First-principles data

r2SCAN+rVV10 predicts that LaCa4NaN2 (space group R-3m) has a heat of formation of -0.69 eV per atom.
DFT (r2SCAN) gives Al2ZnIrRh2 (space group P4/mmm) a phonon-limited resistivity at 300 K along the most conductive direction (r2SCAN) of 2.80 μΩ-cm, a resistivity ratio of the least conductive to the most conductive direction at the r2SCAN level of 1.35, a Ziman resistivity ρe-ph at T = 77 K (r²SCAN) of 0.40 μΩ-cm, a temperature coefficient of the phonon-limited resistivity at 300 K in r2SCAN of 0.38 % per K, a Drude relaxation time at 300 K of 56.1 fs and a ħω_p (r²SCAN) of 5.34 eV.
DFT (r2SCAN) predicts that Ir2LaGe2 (space group I4/mmm) has a phonon-limited resistivity at 300 K along the most conductive direction (r2SCAN) of 9.54 μΩ-cm, a resistivity ratio of the least conductive to the most conductive direction at the r2SCAN level of 3.46, a Ziman resistivity ρe-ph at T = 77 K (r²SCAN) of 3.20 μΩ-cm, a temperature coefficient of the phonon-limited resistivity at 300 K in r2SCAN of 0.36 % per K, a Drude relaxation time at 300 K (r2SCAN) of 16.0 fs and a ħω_p (r²SCAN) of 4.11 eV.
DFT (r2SCAN) gives In2TlNaSe4 (space group I422) a high-frequency dielectric constant of 7.42.
DFT (r2SCAN) gives IrNaO3 (space group Pm-3m) a max. atomic moment of 0.76 μ_B, a net magnetization of 0.38 T, a Fermi-level spin polarization magnitude of 4 % and a FM stabilisation energy against the most favourable competing order of 60 meV per magnetic atom.
HSE06+D3 predicts that Zr3Po3Cl14 (space group P2) has an atomic volume of 28.4 Å3/atom.
r2SCAN+rVV10 gives Cs2SiP2 (space group Ibam) a heat of formation of -0.64 eV per atom.
DFT (r2SCAN) gives SnAuTh (space group P-6m2) an atomic volume of 25.9 Å3/atom.
DFT (PBEsol) gives PtRhHfSc (space group F-43m) an atomic volume of 17.1 Å3/atom.
r2SCAN+rVV10 with independent particles and r2SCAN+rVV10's gap, where absorption reaches 1 per μm predicts that Mg3ONBr (space group R3m) has an optical absorption edge taken at α = 1 μm⁻¹ of 2.42 eV.
PBEsol with the coupling to phonons predicts that ReMo3 (space group Pm-3n) has an electronic specific heat coefficient γ of 12.09 mJ/(mol K²).
DFT (r2SCAN) gives ThGe2 (space group Cmcm) a computed band gap of 0.00 eV.